DFT results

Within DFT-r2SCAN, the (100) surface of Ga2AsSb (Pmn21) (4.2 Å film) is found to have a surface energy per unit area of 0.48 J/m^2. Within r2SCAN+rVV10, the neutral Sn vacancy in AgGa$_6$Sn (P4/mmm) (32-atom cell, from the pure elements) is found to have an E$_f$ of 0.00 eV. Zn$_{12}$SbAs$_7$O$_{24}$ (P1) was studied in SevenNet-0+D3(BJ) (machine-learned potential), where its transverse elastic wave velocity in the polycrystal equals 1.789 km/s and its Θ$_D$ (elastic) equals 238.6 K. Within DFT-r2SCAN, substitutional P on the N site (next to 4 Ti and 2 W) in Ti$_2$W$_2$N$_3$ (I4/mmm) (1 in 15) is found to have a density of states within about 0.4 eV of the Fermi energy of 0.367 states/eV per atom. The (010) surface of La3FeAu (C2/m) (5.7 Å film) was studied in DFT-r2SCAN, where its surface energy per unit area equals 0.88 J/m^2. the Pd$_3$Ag$_4$(010) surface (Immm) (9.9 Å film) was studied in DFT-r2SCAN, where its density of states within about 0.2 eV of the Fermi energy equals 0.398 states/eV per atom. Within MACE-MPA-0 (machine-learned potential), Mo$_2$CoNi$_3$Si$_6$ (Pm) is found to have a Hill-averaged shear modulus G$_H$ of 56.89 GPa, an isotropic Young's modulus in the Voigt–Reuss–Hill (VRH) scheme of 154.1 GPa, a highest zone-center phonon frequency of the computed cell of 392.7 1/cm, an energy relative to the composition-weighted average of MoNi$_2$Si$_3$ and MoCo$_2$Si$_3$ in their R3m forms of -13.93 meV/atom, a Poisson's ratio from the Hill-averaged bulk and shear moduli of 0.354 and a longitudinal sound velocity v$_l$ (polycrystalline) of 6.458 km/s. The neutral K vacancy in KBa$_2$BiO (P4/mmm) (40-atom cell) was studied in DFT-PBEsol, where its calculated energy gap between occupied and unoccupied states equals 0.000 eV and its calculated largest eigenvalue gap in the neighborhood of the Fermi level equals 0.240 eV.